Compound, Symmetry, System, Functional, Result
AlGaNAs, P3m1, "V_N^{0} (next to 4 Al), 32 atoms per supercell", GGA-PBEsol, density of states within about 0.4 eV of the Fermi energy 0.181 states/eV per atom
VSSe, P63mc, "Cl substituting for S, 1 in 8", LDA, density of states within about 0.4 eV of the Fermi energy 0.650 states/eV per atom; electron spin polarization in an energy window around EF -5.56 %; largest local magnetic moment (spin contribution) 0.556 μ_B
CuZnS2, P-4m2, "neutral S vacancy, 32-atom cell", r²SCAN, density of states within about 0.4 eV of the Fermi energy 0.498 states/eV per atom
Pt5S7Se3, P3m1, -, LDA, density of states within about 0.4 eV of the Fermi energy 0.187 states/eV per atom